formula	symmetry	functional	calculated E$_{gap}$ [eV]
ZrPt$_{3}$	No. 194	r2SCAN	0.00